| crystal | system | theory | remark | minimum energy thermochemically required for the reaction at 0 K [eV] |
|---|---|---|---|---|
| the gas-phase dissociative ionization e⁻ + CH3CF=CH2 → CH2=CF⁺ + CH3 + 2 e⁻ | parent molecule: 2-fluoropropene | PBE0-D3(BJ)//ωB97X-D3(BJ) | - | 13.27 |
| gas-phase dissociative ionization e⁻ + ZnEt(OH) → ZnEt + OH⁺ + 2 e⁻ | - | PBE0-D3(BJ)//ωB97X-D3(BJ) | not checked against measurements | 17.11 |